Crystal & System & Theory & Remark & ΔE$_B$(O 1s) relative to Mo-bonded O in MoO$_2$Cl$_2$ gas [eV] \\
\hline
amorphous InGaZnO4 with 6.9 OH per nm² & O atom (in HMoO3; bonded to Mo, and to Ga of the surface) of the adsorbed product of the step O-MoO2Cl* + H2O → O-MoO2(OH)* + HCl (earlier: MoO2Cl2 binds at O-H and loses Cl as HCl), coverage 0.86 per nm² & PBEsol ΔSCF on r2SCAN+rVV10 geometries & not checked against measurements; one small patch, and a learned potential made the glass; the surface is metastable, as it has a lower form; the product may have lower forms & -2.39 \\